Computed values

Formula; Functional; Remark; Cahill-Pohl minimum thermal conductivity at 300 K [W/(m K)]; Cahill-Pohl minimum thermal conductivity at high temperature [W/(m K)]; Longitudinal speed of sound [km/s]; Transverse speed of sound [km/s]
amorphous ITO (In:Sn = 66:34); r2SCAN+rVV10; a learned potential made the glass; 0.88; 0.98; 4.92; 2.44
amorphous Hf56Al44 oxide; r2SCAN+rVV10; a learned potential made the glass; 1.1; 1.2; 5.51; 2.86
amorphous Si32.9Al9.3O13.9N43.9; r2SCAN+rVV10; a learned potential made the glass; 1.5; 2.3; 9.38; 5.46
amorphous Zr-Ti-Al-O (cation ratio Zr:Ti:Al = 56:23:21); r2SCAN+rVV10; a learned potential made the glass; 1.1; 1.3; 6.07; 3.17
amorphous Si-Ba-Ti-O (cation ratio Si:Ba:Ti = 50:33:17); r2SCAN+rVV10; a learned potential made the glass; 0.77; 0.84; 4.47; 2.38
amorphous arsenic-phosphorus-selenium (16 at.% As, 5 at.% P and 79 at.% Se); r2SCAN+rVV10; "a learned potential made the glass; its conductivities tend to be high"; 0.24; 0.25; 2.09; 1.09
amorphous Zr-La-O (cation ratio Zr:La = 62:38); r2SCAN+rVV10; a learned potential made the glass; 0.90; 1.0; 5.20; 2.71
amorphous Hf-Ti-Al-Si-O (cation ratio Hf:Ti:Al:Si = 57:24:11:8); r2SCAN+rVV10; a learned potential made the glass; 0.98; 1.1; 5.11; 2.65